Calculated properties

When Au substituting for Ni in Y3NiAl3 [P-1] (1 in 4) is calculated with LDA (remark: doubtful: the average over energy may be far from the value at the Fermi level itself, and can even change the other way), the average DOS within approximately ±0.4 eV of the Fermi level is 0.942 states/eV per atom.
When Bi_Te in TaWS2Te2 [P-6m2] (1 in every 8 substituted) is calculated with HSE06+D3(BJ), the average DOS within approximately ±0.4 eV of the Fermi level is 0.376 states/eV per atom.
When BaAg2Bi2 [P4/nmm] is calculated with r²SCAN+SOC (remark: doubtful: it includes the strain energy of another functional's geometry), the formation energy per atom is -0.46 eV atom⁻¹.
When the (110) surface of YNb2Ru3 [P4/mmm] (6.7 Å film) is calculated with r2SCAN, the electron work function is 4.08 eV.
We ran rVV10 on V_S^0 in Hf2TiSSe5 [P3m1] (vs. pure elements, 36 atoms/cell) and found that its formation energy E_f is 4.32 eV.
When H_i^0 in Cd2Zn3Te5 [Cm] (calculated in a cell of 30 atoms) is calculated with PBEsol (remark: doubtful: two programs disagree under PBEsol), the largest atomic spin magnetic moment is 0.330 μ_B.
When a neutral Tl-on-Cr antisite in BaTl2Cr2O8 [R-3m] (26-atom cell) is calculated with r²SCAN+rVV10 (remark: doubtful), the cell spin magnetic moment is 1 μ_B and the largest atomic spin magnetic moment is 0.291 μ_B.
When B_N^0 in NaSr4B3N6 [Im-3m] (calculated in a cell of 28 atoms) is calculated with r²SCAN+rVV10, the cell spin magnetic moment is 2 μ_B and the largest atomic spin magnetic moment is 0.496 μ_B.
We ran r2SCAN on SiGe4C3 [I-42m] and found that its bulk elastic modulus is 145 GPa.
We ran vdW-DF-cx on a neutral Fe-on-Ge antisite in Fe6BGe2 [P-62m] (27-atom cell) and found that its average DOS within approximately ±0.4 eV of the Fermi level is 0.801 states/eV per atom, its spin polarization ratio near the Fermi energy is -29.14 %, its cell spin magnetic moment is 38.66 μ_B and its largest atomic spin magnetic moment is 2.305 μ_B.
When PtCuAl [F-43m] is calculated with HSE06, the calculated energy gap is 0.00 eV.
When Co_Pt in Nb2PtSi2 [P4/mbm] (1 in every 6 substituted) is calculated with r2SCAN, the ΔE_sub is 0.87 eV.
When the WC-type HfS (11-20) surface [P-6m2] (6.7 Å thick) is calculated with r2SCAN, the electron work function is 3.51 eV.
When RuCo4Si5 [Cmmm] is calculated with MS-B86bl, the average DOS within approximately ±0.4 eV of the Fermi level is 0.358 states/eV per atom, the spin polarization ratio near the Fermi energy is -7.67 % and the largest atomic spin magnetic moment is 0.908 μ_B.
We ran HSEsol on Hf4AuGeN2 [P-6m2] and found that its average DOS within approximately ±0.2 eV of the Fermi level is 0.293 states/eV per atom.
When the ScMnGe (100) surface [P4/nmm] (9.5 Å thick) is calculated with HSE03, the calculated energy gap is 0.00 eV.